DFT results

formula & symmetry & method & result \\
\hline
Fe(OH)$_3$·H$_2$O & Cc, no. 9 & r2SCAN+U+rVV10 & V/N 7.4 Å^3/atom \\
NaAlVF$_6$ & Imma, no. 74 & DFT (r2SCAN) & mass density 2.84 g cm⁻³; ΔE vs. competing phases 36 meV/atom; cohesive energy E$_c$ 5.01 eV/atom \\